Computed values

formula, space group, method, modulus of rigidity [GPa], modulus of elasticity in tension [GPa]
α-Li3AlH6, -, r²SCAN, 26, 63
monoclinic Lu7Y8ScO16(O2)8, Cm, r²SCAN, 69, 182
Ba6HfO8, Fm-3m, r²SCAN, 42, 107
rhombohedral ZrB, R-3m, r²SCAN, 92, 231
rhombohedral Li6Al, R-3m, r²SCAN, 9, 23
rhombohedral ZrTiN2, R-3m, r²SCAN, 167, 415
monoclinic Zn(BF4)F, C2/c, r2SCAN+rVV10, 20, 52
orthorhombic CsLaMgTe3, Cmcm, r2SCAN+rVV10, 11, 28
Heusler Au2ZrIn, Fm-3m, r²SCAN, 27, 77
cubic Zr3TiO, Pm-3m, r2SCAN+rVV10, 77, 195
orthorhombic V5Sn, Cmmm, PBEsol, 75, 197
orthorhombic Li2TaO3, Immm, r2SCAN+rVV10, 110, 269